According to r2SCAN, La₂Au₄InGe₃ (P4̄m2) has a ħω_p of 4.22 eV, an RMS Fermi velocity of 6.17 ×10⁵ m/s, a λ × ρ0 of 18.8 ×10⁻¹⁶ Ω m², a minimum plasma frequency of 3.33 eV, a maximum plasma energy ħω_p of 4.60 eV and a figure of merit ρλ along the optimal transport axis of 15.8 ×10⁻¹⁶ Ω m².

At the r2SCAN+U level, NiInGaF₆ (P312) shows a Ni-site Vzz of 0.64 ×10²¹ V/m², a ηQ(Ni) of 0.00, an abs(CQ) for Ni of 2.49 MHz, a highest zero-field quadrupole resonance frequency of the Ni nuclei of 1.25 MHz, an In-site Vzz of -3.04 ×10²¹ V/m² and a ηQ(In) of 0.00.

At the r2SCAN+rVV10 shifted to the HSE06 gap level, LiAgCu2Br4 (I-42m) shows a n(0) of 1.95, an electronic dielectric constant of 3.82, a refractive index at a wavelength of 589 nm of 2.02, a Δn(λ → ∞) of 0.019, a birefringence Δn at 589 nm of 0.024 and a direct absorption onset at α = 1 μm⁻¹ of 2.76 eV.

According to r2SCAN, TaCoRuIr (Pmmm) has a number of electrons in occupied 5d states per Ir atom of 7.9 and a barycentre of the filled part of the Ir 5d band referenced to the Fermi energy of -3.47 eV.

According to r2SCAN+rVV10, TlBiIn2Br6 (P21/c) has a mean Tl Bader volume of 31.9 Å^3, a mean Bi Bader volume of 21.9 Å^3, a mean In Bader volume of 30.9 Å^3 and a mean Br Bader volume of 38.1 Å^3.

According to HSE06, Fr2LiTlCl6 (Fm-3m) has a calculated VBM–CBM gap of 2.86 eV.

At the r2SCAN level, Na₂Sn(C₂O₄)₂ (C2/c) shows a bandgap pressure coefficient αP of -46.6 meV/GPa, a calculated band gap volume deformation potential of 1.18 eV, a calculated dE_g^dir/d ln V of 1.45 eV and a hydrostatic bulk modulus of 25.4 GPa.

According to r2SCAN+rVV10, CeErSe3 (Cmcm) has a net magnetic moment excluding Er 4f moments of 1 μB per formula unit and a μ0M excluding Er 4f moments of 0.088 T.